We ran HSE06 hybrid DFT on Ti4LaCa2LiO12 (I4/mmm) (at 16 GPa) and found that its calculated Eg is 3.58 eV.

When TlCa2Li (Fm-3m) is calculated with r2SCAN meta-GGA, the compression modulus is 29 GPa.

When K5NI2 (P4/mmm) is calculated with revPBE, the E_f is -0.58 eV per atom.

We ran DFT (PBEsol) on TiTlCsCl6 (P3m1) and found that its Voigt–Reuss–Hill shear modulus is 5.43 GPa, its E_Hill is 13.88 GPa, its stiffness matrix element C11 is 29.24 GPa, its stiffness matrix element C12 is 11.88 GPa and its stiffness matrix element C13 is 3.13 GPa.

We ran RPBE on HfSiC2 (P6_3mc) and found that its mh* (harmonic average over directions) is 0.425 mₑ.

When ordered Al0.25In0.5Ga0.25As (P-42m) (-0.8% uniaxial strain along [001]) is calculated with DFT (PBEsol), the E_strained − E_unstrained is 0.305 meV atom⁻¹ and the uniaxial stress (tension positive) is -0.453 GPa.

When GeSiN2O (Cm) (+3% uniaxial strain along [010], other dimensions held) is calculated with HSE06@PBE, the calculated minimum direct energy gap is 4.623 eV.

We ran rev-vdW-DF2 on Sn2GeSe6 (P-31m) and found that its mean atomic volume is 25.4 A^3/atom.

When TlAgLu2 (Fm-3m) (at 6 GPa) is calculated with rev-vdW-DF2, the density of states within about 0.2 eV of the Fermi energy is 0.814 states/eV per atom and the average vF is 2.543 10⁵ m/s.

We ran DFT (PBEsol) on Hf2ZrTiO8 (P-42m) (-0.75% biaxial strain in the (001) plane) and found that its lowest optical-branch frequency at the BZ center (negative for an imaginary mode) is 100.1 cm^-1.

We ran rev-vdW-DF2 on ordered Ge0.875Si0.125C (P3m1) and found that its E_f is 0.66 eV per atom.

When MoWTaP3 (R3) is calculated with r2SCAN meta-GGA, the density of states within about 0.2 eV of the Fermi energy is 0.487 states/eV per atom.